Calculated properties

| Crystal | Space group | Case | Theory | Remark | Result |
|---|---|---|---|---|---|
| PtO2 | - | 2D sheet | HSE06@PBE | - | calculated smallest direct gap 3.676 eV |
| cubic PbTiO3 | Pm-3m | - | GGA-PBE | doubtful | electron effective mass 0.66 m_e |